r2SCAN + SOC gives Ti2MnGa in P4/mmm a magnetic anisotropy constant of -0.32 MJ/m³ and a magnetic anisotropy energy of -0.12 meV per magnetic atom.

r2SCAN + SOC predicts that LaFeCo2 in R-3m has a magnetic anisotropy constant of 1.26 MJ/m³ and a magnetic anisotropy energy of 0.19 meV per magnetic atom.

r2SCAN + SOC predicts that Co4Al in I4/m has a magnetic anisotropy constant of 0.13 MJ/m³, a magnetic anisotropy energy of 0.011 meV per magnetic atom, a magnetic anisotropy field of 0.24 T, a magnetic hardness parameter of 0.30 and a bound on the energy product of 206 kJ/m³.

r2SCAN + SOC predicts that MnPd7P2 in I4/mmm has a magnetic anisotropy constant of -0.12 MJ/m³ and a magnetic anisotropy energy of -0.12 meV per magnetic atom.

r2SCAN + SOC gives V4CrPt5 in P4/mmm a magnetic anisotropy constant of -3.29 MJ/m³ and a magnetic anisotropy energy of -0.58 meV per magnetic atom.

r2SCAN + SOC predicts that CrFe4Ga in Imma has a magnetic anisotropy constant of 0.31 MJ/m³, a magnetic anisotropy energy of 0.029 meV per magnetic atom, a magnetic anisotropy field of 0.66 T, a magnetic hardness parameter of 0.53 and a bound on the energy product of 278 kJ/m³.

r2SCAN + SOC predicts that HfCo5Al4 in P4/mmm has a magnetic anisotropy constant of 0.094 MJ/m³ and a magnetic anisotropy energy of 0.015 meV per magnetic atom.

r2SCAN + SOC gives Cr3CoIr4 in I4/mmm a magnetic anisotropy constant of -17.1 MJ/m³ and a magnetic anisotropy energy of -2.8 meV per magnetic atom.

r2SCAN + SOC gives CrSiSe2F in P4/mmm a magnetic anisotropy constant of -0.061 MJ/m³ and a magnetic anisotropy energy of -0.034 meV per magnetic atom.

r2SCAN + SOC predicts that FeCoPdPt in I-4m2 has a magnetic anisotropy constant of 8.18 MJ/m³, a magnetic anisotropy energy of 1.4 meV per magnetic atom, a magnetic anisotropy field of 16 T, a magnetic hardness parameter of 2.48 and a bound on the energy product of 333 kJ/m³.

r2SCAN + SOC gives Fe5Si3 in Cmmm a magnetic anisotropy constant of 0.067 MJ/m³ and a magnetic anisotropy energy of 0.012 meV per magnetic atom.

r2SCAN + SOC gives Sc4Co3Au in P4/mmm a magnetic anisotropy constant of 0.48 MJ/m³ and a magnetic anisotropy energy of 0.13 meV per magnetic atom.